Computed values

DFT (LDA) gives a sheet of Si6As5P an energy of mixing from SiP and SiAs as such sheets of 2.299 meV/atom.